According to r2SCAN with half a core hole, an O atom (neighbours Ga at 1.84 Å (which has 4 O), Ga at 1.86 Å (5 O), Ga at 1.96 Å (5 O)) in gallium zinc oxide (amorphous, 2 Ga per 1 Zn) (non-defective cell, melt-quench realization 8, spectrum broadened by 1 eV, photon energies calibrated using the experimental ZnO peak) (remark: such values missed their lab check; a learned potential made the glass) has an oxygen K-edge photoabsorption onset (defined by σ reaching 0.25 Mb) of 533.30 eV, an O K-edge XAS intensity-weighted average energy (IWAE, 528–548 eV) of 539.59 eV, a position of the 1st of 3 absorption peaks at the O K edge of 535.4 eV, an O K-edge XAS peak position (peak 2 of 3) of 541.1 eV and an O K-edge XAS peak energy E_peak (3rd of 3) of 543.9 eV.